Compound, Space group, Case, Method, Remark, Result
Ca2PtSi, R3m, "neutral Ca vacancy (site 1 of 2), 28-atom cell", DFT-r2SCAN, -, DOS within ~0.4 eV of EF 0.618 states/eV per atom
Nb3W2Mo, P4mm, -, PET-OMAD-S (machine-learned potential), without LO-TO splitting, top zone-centre optical mode 248 cm-1
Ag4Al3, Immm, "(100) surface, 4.6 Å film", DFT (LDA), doubtful: it includes the strain energy of another functional's geometry, surface energy σ 1.32 J m-2
TiMoAlN, P-3m1, "neutral Ti-on-Mo antisite, 32-atom cell", r2SCAN+SOC, -, DOS within ~0.4 eV of EF 0.514 states/eV per atom
SrCaU2O8, P2/m, -, DFT-PBEsol, -, atomic volume 13.0 Å³/atom
Ba2V5O9, P4/mmm, "neutral Ba vacancy, 32-atom cell", DFT-PBEsol, -, DOS within ~0.4 eV of EF 0.393 states/eV per atom
CoPtCu₄(10-10) slab, P-3m1, 9.0 Å film, WC, -, DOS within ~0.2 eV of EF 0.712 states/eV per atom; spin polarisation of the electronic states near the Fermi level -39.31 %; largest local spin magnetic moment μ_spin 1.671 μ_B
BiAlO₃(001) slab, Pcca, 4.9 Å film, DFT-HSE06, -, calculated energy gap 3.62 eV